According to PET-MAD-S 1.6 (machine-learned potential), In$_{5}$N$_{2}$P$_{2}$As (R3m) ((0001)-plane biaxial strain: +1.6%) has an energy relative to the unstrained structure of 4.854 meV per atom and a mean biaxial stress (tension positive) of 2.231 GPa.
According to DFT (LDA), NaCu$_{2}$PSe$_{4}$ (I$\bar{4}$2m) has a formation energy from the elements of -0.32 eV per atom.
At the DFT-PBEsol level, Ag$_{2}$Cu$_{2}$Sn (I4mm) (remark: doubtful: it relaxed to a cell whose proportions differ from the given one's by over 8%) shows a V/N of 16.0 Å3/atom.
At the DFT-HSE06 level, AgCuGa$_{2}$S$_{2}$Te$_{2}$ (C2) shows an average distance from S to its 4 nearest neighbors of 2.418 Å.
At the DFT-r2SCAN level, Co2SbAsS2 (P21) (+1% uniaxial strain along [001]) shows an energy relative to the unstrained structure of 1.376 meV per atom and an axial stress under uniaxial loading (tensile positive) of 2.814 GPa.
At the OFR2 level, Ca$_{2}$Ni$_{3}$ (P$\bar{3}$m1) shows a formation energy from the elements of -0.11 eV per atom.
At the DFT-r2SCAN level, MnCoSi$_{4}$ (P4/mmm) shows a magnetization M of 0.20 μ_B/atom.
According to DFT-r2SCAN, InGa$_{6}$P$_{7}$ (R3m) has a lowest zone-center optical phonon frequency (negative if imaginary) of 42.02 cm⁻¹, an average electronic part of the relative permittivity of 9.475 and an isotropically averaged refractive index n(λ → ∞) of 3.078.
According to DFT-PBEsol, HgCdC$_{4}$N$_{4}$S$_{4}$ (I$\bar{4}$) has a lowest zone-center optical phonon frequency (negative if imaginary) of 30.29 cm⁻¹, an average electronic part of the relative permittivity of 3.431, an isotropically averaged refractive index n(λ → ∞) of 1.852 and an optical anisotropy Δn (n$_{e}$ − n$_{o}$) of -0.175. Experimentally, HgCdC4N4S4 (I-4) has a refractive index of 2.003 (at 530 nm, in the basal plane, 300 K).
According to DFT-PBEsol, MgBeSn$_{2}$As$_{4}$ (I$\bar{4}$) has a V/N of 24.6 Å3/atom.
According to DFT-PBEsol, K$_{2}$NaSb (F$\bar{4}$3m) has a compression modulus of 16 GPa.
At the DD-PBE0 level, YHBrI (P63mc) shows a theoretical energy gap of 4.60 eV.
At the AM05 level, Mg$_{4}$PdAg (P4/mmm) shows a V/N of 18.5 Å3/atom.
According to DFT-PBEsol, Zr$_{6}$C$_{3}$N$_{2}$ (C2/m) has a Debye temperature from elastic wave velocities of 640.9 K.
According to DFT-HSE06, CsNbO$_{3}$ (P4mm) has a formation energy from the elements of -2.52 eV per atom.
According to EAM (force field), TaMo$_{2}$ (P4/mmm) (remark: without LO-TO splitting) has a highest-frequency Γ mode without LO–TO splitting of 219 cm⁻¹.
At the DFT-PBEsol level, SrMnCoP$_{2}$ (I$\bar{4}$m2) shows a lowest zone-center optical phonon frequency (negative if imaginary) of 124.4 cm⁻¹.
According to DFT-PBEsol, Mn$_{3}$Pt$_{2}$ (P4/mmm) (ε = +2% along [100], all other strain components zero) (remark: not the ground state; doubtful) has an average DOS within approximately ±0.2 eV of the Fermi level of 0.764 states/eV per atom, a spin polarisation in the vicinity of the Fermi level of 11.75 %, a maximum local spin moment of 3.777 Bohr magnetons, an energy relative to the unstrained structure of 4.262 meV per atom and an axial stress under uniaxial loading (tensile positive) of 4.822 GPa.
According to DFT-r2SCAN, hexagonal diamond Si (P6$_{3}$/mmc) (biaxially strained by +1.5% in the (0001) plane, cell otherwise fixed) has an energy relative to the unstrained structure of 6.916 meV per atom and a mean biaxial stress (tension positive) of 3.561 GPa.
At the AM05 level, MnTiF$_{6}$ (Fm$\bar{3}$m) shows a magnetization M of 0.62 μ_B/atom.
At the GW (G0W0 from HSE06) level, Zn$_{2}$CdHgS$_{3}$Se (Pm) ((001)-plane biaxial strain: +2.4%) shows a theoretical energy gap of 1.79 eV.
According to HISS, Ga2Te3 (I41md) (+1.5% biaxial strain in the (001) plane, other dimensions held) has a theoretical energy gap of 1.99 eV. In experiments on unstrained Ga2Te3 (F-43m), the band gap is 1.3 eV.
At the r²SCAN+SOC level, LaCo$_{2}$B$_{2}$ (I4/mmm) (P = 3 GPa) shows an average DOS within approximately ±0.2 eV of the Fermi level of 0.403 states/eV per atom.
At the DFT-r2SCAN level, Na$_{3}$Ag$_{2}$AuF$_{6}$ (C2/m) shows a compression modulus of 45 GPa.
At the rVV10 level, PtTe (R$\bar{3}$m) ((0001)-plane biaxial strain: -0.8%) shows an average DOS within approximately ±0.2 eV of the Fermi level of 0.511 states/eV per atom, an average band velocity magnitude at E$_{F}$ of 7.355 10⁵ m/s, an energy relative to the unstrained structure of 1.295 meV per atom and a mean biaxial stress (tension positive) of -1.070 GPa.
At the MACE-MPA-0 (machine-learned potential) level, KNaTa$_{2}$O$_{6}$ (Fm$\bar{3}$m) shows a v$_{L}$ (polycrystal) of 6.968 km/s, a transverse elastic wave velocity in the polycrystal of 4.022 km/s and a Debye temperature from elastic wave velocities of 567.3 K.
At the HSE12 level, Fr$_{2}$WOCl$_{5}$ (I4mm) ((001)-plane biaxial strain: +1%) shows a theoretical energy gap of 0.00 eV.
According to AM05, Mg$_{5}$ZnS$_{2}$Te$_{4}$ (P3m1) ((0001)-plane biaxial strain: +2.4%) has a theoretical energy gap of 1.77 eV.
According to DFT-PBEsol, ZrTi$_{5}$Ga$_{2}$N$_{2}$ (Amm2) has a theoretical energy gap of 0.00 eV.
According to SevenNet-l3i5 (machine-learned potential), Hf$_{2}$MnRh (P4/mmm) (ε_[110] = +0.8%, uniaxial) has a lowest zone-center optical phonon frequency (negative if imaginary) of 29.91 cm⁻¹.
According to DFT-PBEsol, HfNbZn$_{2}$ (Fm$\bar{3}$m) has a V/N of 16.4 Å3/atom.
At the DFT-HSE06 level, Mo$_{4}$WRu$_{3}$ (P4/mmm) (keeping the Ti$_{4}$WRu$_{3}$ lattice) shows a theoretical energy gap of 0.00 eV.